Simulation summary

triclinic C$_{16}$H$_{10}$ZnN$_4$O$_2$ (space group P$\bar{1}$)
functional: DFT (LDA)
remark: doubtful
CBM effective mass: 4.48 m_0

monoclinic WCuO$_3$F$_2$ (space group P2$_1$/m), pressurized to 8 GPa
functional: DFT-HSE06
maximum local spin moment: 0.805 μ_B

orthorhombic TaSi$_3$C$_4$ (space group Amm2)
functional: TM
density of states N(E) averaged over approximately E$_F$ ± 0.2 eV: 0.261 states/eV per atom

Zr2GeC MAX phase (space group P63/mmc)
functional: PET-MAD-S 1.6 (machine-learned potential)
bulk modulus K: 133 GPa

tetragonal ZnSn$_2$PbSe$_4$ (space group P4mm)
functional: DFT-r2SCAN
average volume per atom: 26.3 Å3/atom

Zr4HfAlN6 (space group C2/m)
functional: DFT (LDA)
density of states N(E) averaged over approximately E$_F$ ± 0.4 eV: 0.278 states/eV per atom

rhombohedral Sn$_2$RbTlO$_3$ (space group R$\bar{3}$m)
functional: DD-PBE0
calculated smallest direct gap: 2.180 eV
median optical excitation energy: 5.009 eV

HfCoGe (space group Pnma), +1.5% uniaxial strain along [010]
functional: PET-OMAD-S (machine-learned potential)
ΔE vs. the undeformed cell: 1.262 meV per atom
σ (uniaxial, tension positive): 1.871 GPa

monoclinic FeCuBr$_2$I$_2$ (space group C2)
functional: DFT-r2SCAN
total magnetic moment per atom: 0.00 μB/atom

tetragonal RhCo$_7$ (space group I4/mmm)
functional: DFT-r2SCAN
crystal density: 9.325 g cm⁻³
nearest-neighbor distance averaged over all atoms: 2.434 Å
a-axis lattice constant: 3.996 Å
cell parameter along the c axis: 11.49 Å
average distance from the Rh site to its 14 nearest neighbors: 2.651 Å

cubic ordered HgS$_{0.25}$Te$_{0.75}$ (space group P$\bar{4}$3m), -0.75% (001) biaxial strain
functional: SOGGA11-X
calculated energy gap: 1.31 eV

orthorhombic Rb$_3$CsP$_2$F$_{10}$ (space group Pmm2)
functional: DFT-r2SCAN
bulk modulus K: 20 GPa